First-principles data

At the PBEsol on r²SCAN geometries level, potassium impurity atoms dissolved in titanium disilicide (Fddd) (rich limits from the elemental reference phases or the onset of spontaneous vacancy formation, neglecting secondary compound phases) (remark: the same calculation in r2SCAN missed its lab check) shows an equilibrium E_a for Si-vacancy-assisted diffusion from the ground-state site, Ti-rich of 2.21 eV and an equilibrium activation energy Q for diffusion via Si vacancies in the Si-rich limit, measured from its lowest-energy site of 3.40 eV.
According to optB86b-vdW on r²SCAN geometries, lithium impurity atoms dissolved in nickel disilicide (Fm-3m) (rich limits from the elemental reference phases or the onset of spontaneous vacancy formation, neglecting secondary compound phases) (remark: the same calculation in r2SCAN missed its lab check; may not be converged with the cell's size; this route is in doubt) has an equilibrium E_a for Si-vacancy-assisted diffusion from the ground-state site, Ni-rich of 1.58 eV and an equilibrium activation energy Q for diffusion via Si vacancies in the Si-rich limit, measured from its lowest-energy site of 2.07 eV.